AlGaP2 (P3m1, No. 156), Hg_Al defect, 1 in 9 | SevenNet-0 (machine-learned potential) | energy of substitution 1.79 eV